Computed values

Formula & Symmetry & Case & Theory & Remark & Result \\
\hline
amorphous HfO2 on amorphous SiO2 & - & Si atom (bonded to 1 H at 1.46 Å and 3 O at 1.61 to 1.65 Å; bonded to the added H; 1.8 Å into the amorphous SiO2 from the interface) at interstitial H (charge -1; 3.0 Å into the amorphous SiO2 from the interface) in a stack & PBEsol ΔSCF on HSE06 geometries & atoms' shifts narrowly missed their lab check; one small model of the interface; includes a wider rearrangement of the stack; the frozen core made Si's shifts 12% too large in test molecules & EB(Si 2p, with defect) − EB(Si 2p, same atom without defect) -0.97 eV; initial-state contribution to the Si 2p core-level shift relative to the same atom without the defect -0.90 eV; final-state contribution to the Si 2p core-level shift relative to the same atom without the defect -0.07 eV \\
near-interface Si dangling bond with two C and one N back-bonds at nitrided SiO2 on 4H-SiC(11-20) & - & 0.6 Å into the 4H-SiC from interface 2, total charge 0, reaction: Si• + HF → Si-F + H & LC-ωPBE + transition-state theory with a kT/h prefactor & one path at one site in one model; not checked against measurements & log10(kf/s⁻¹) with zero-point energy correction at 125 °C 5.1; log10(kf/s⁻¹) with zero-point energy correction at 400 °C 8.5; log10 of the backward rate constant in s⁻¹, including ZPE correction, at 125 °C -10.3; log10 of the backward rate constant in s⁻¹, including ZPE correction, at 400 °C -0.6 \\
cubic gallium(III) phosphide & F-43m & Ge on P's site at the antiphase boundary on (110), with an in-plane translation away from the ideal structure, q = -1 & HSE06 on r2SCAN geometries (VASP) & not checked against measurements; the reference site may not be converged & ΔE_seg (site adjacent to the fault plane, nearest position, negative = segregation favored) -0.410 eV \\
PdAl & P213 & r2SCAN structure & HSE06 & - & mean Fermi velocity vF 7.67 ×10⁵ m/s \\
(0001)-oriented β-Si3N4 with surface concentrations of 6.0 × 10¹⁴ NH2/cm² and 6.0 × 10¹⁴ NH/cm² & - & C atom (in a molecule with no bond to the surface; bonded to 2 O and C) of intact adsorbed acetic acid, at a coverage of 0.67/nm² & r2SCAN on r2SCAN+rVV10 geometries & - & ground-state partial charge on C from Bader analysis 1.65 e \\
interstitial N at the coherent interface of C54 TiSi2(001) with O-terminated α-quartz SiO2(0001) & - & area per solute 0.59 nm², commensurate at 1:1 surface cells, twist angle of 0.1°, in-plane strains of -2.9% and -3.4% in SiO2, lattice axes labelled a < b < c & r2SCAN & not checked against measurements; an idealized interface, with no sites tried inside the SiO2; the host has moments that may be an artifact; the conductor would break within itself first; the fracture surfaces are metastable; the bare oxygen-rich face may have a lower form & free-surface segregation energy (interstitial, bulk TiSi2 reference, solute on the TiSi2 fracture face, negative = binding) -2.14 eV \\
hexagonal silicon carbide & P63mc & slip by 1/3[2-1-10] on (0001), 4H polytype, shuffle set, p = 2×10²⁰ cm⁻³ & r2SCAN & - & magnitude of the slip vector 3.078 angstrom \\
tetragonal niobium trialuminide & I4/mmm & cleavage on the (100) plane, D022 structure, cut between atomic planes 1.92 Å apart, with Nb and Al outermost on both sides & r2SCAN & - & traction at a rigid opening displacement of 0.15 Å 14.2 GPa; traction at a rigid opening displacement of 0.3 Å 23.7 GPa; traction at a rigid opening displacement of 0.45 Å 29.3 GPa; traction at a rigid opening displacement of 0.6 Å 31.5 GPa; traction at a rigid opening displacement of 0.64 Å 31.6 GPa; traction at a rigid opening displacement of 0.8 Å 30.6 GPa \\
tetragonal P42/nmc HfO2 with Mn substituting 6.25% of the cation sites and charge-compensating vacancies on 3.12% of the O sites & - & fully relaxed Hf30Mn2O62 supercell, one special quasi-random structure & HSE06 on r2SCAN+rVV10 geometries & the same calculation in r2SCAN+rVV10 missed its lab check; the tetragonal cell is distorted, and is tetragonal only on average & energy above the polar orthorhombic phase (Pca2_1) 11.2 meV per formula unit \\
splitting of chemisorbed SiCl3F into adsorbed SiCl3 and a fluorine adatom on Si-terminated Mo3Si(110) & - & - & rev-vdW-DF2 & DFT didn't follow the whole path & breaking F-Si bond distance at the TS 1.64 angstrom; ν‡ (magnitude of the imaginary frequency, fixed slab) 84 1/cm; net atomic Bader charges summed over the adsorbate in the transition state -0.31 e; ZPVE correction to the forward barrier height -0.03 eV \\
low-density non-crystalline InGaZnO4 (mass density 4.75 g/cm³) & - & O atom (neighbours Ga at 1.86 Å (which has 4 O), Ga at 1.86 Å (4 O), Zn at 2.03 Å (4 O)), pristine, quenched model 3, 1 eV broadening, energies calibrated against the measured ZnO peak & LAK with a full core hole on r2SCAN geometries & such values missed their lab check; a learned potential made the glass & oxygen K-edge XAS onset (0.25 Mb cross-section threshold) 532.42 eV; spectral centroid Ec of the oxygen K-edge absorption in the range 528 to 548 eV 538.38 eV; energy of the absorption maximum in the single-peaked O K-edge spectrum 535.1 eV \\
monoclinic hafnia & - & Co atom occupying a Hf lattice site (Co_Hf), charge -1, spin 2, about C1 symmetry, nucleus: Hf with 7 O at 2.04 to 2.26 Å, 3.81 Å from the atom with the most spin & r2SCAN on HSE06 geometries & - & spin-up minus spin-down electron count in the atom's Voronoi cell 0.009 electrons \\